First-principles data

HSE06 predicts that Cs2B4O7 (space group P-1, #2) has a calculated smallest valence-to-conduction band separation at the same k-point of 6.09 eV.

r²SCAN predicts that NiBi6Br (space group Cm) has a ΔEf of -0.10 eV/atom.

rev-vdW-DF2 gives beta-zirconium nitride iodide a net spin moment of 0.00 μB/atom.

r²SCAN gives CsFeO2 (space group I-42d) a net spin moment of 0.00 μB/atom.

r²SCAN+rVV10 predicts that PtSnS (space group Pca21, #29) has an electron DOS mass of 0.62 m0, an electron effective mass in the lightest direction of 0.20 m0, a heaviest principal electron mass of 0.33 m0, a CB to CB+1 separation ΔE at the CBM k-point of 0.63 eV, a m*_DOS,h of 1.84 m0 and a hole effective mass in the lightest direction of 0.31 m0.

r²SCAN gives NaAu (sodium auride) (space group R-3m, #166) a volume per atom of 21.3 Å³ per atom.

r²SCAN+rVV10 gives NH4Na2I3 (space group Cm, #8) a net spin moment of 0.00 μB/atom.

a learned potential, quasi-harmonic to first order, on a structure that the potential relaxed and DFT didn't gives V3P (space group Pm-3n, #223) a linear thermal expansion coefficient αc at room temperature calculated with a machine learning interatomic potential of 7.6 ×10⁻⁶ K⁻¹.

r²SCAN gives Sc2N (space group R-3m) a ΔEf of -1.40 eV/atom.

r²SCAN+rVV10, averaged at 300 K gives IrSBr (space group Pmmn, #59) an avg. mh* of 0.19 m0.

Experiment gives MgCl2 (chloromagnesite, R-3m) a formation enthalpy of -153.28 kcal/mol, or -2.2156 eV/atom. PBE predicts that MgCl2 (magnesium chloride) (space group R-3m, #166) has a ΔEf of -1.91 eV/atom.

In experiments on SrHfO3 (Pnma), the static permittivity is 31 (ceramic, at 1 MHz). r²SCAN gives SrHfO3 (strontium hafnate) (space group Pnma, #62) an ε(0) of 29.5.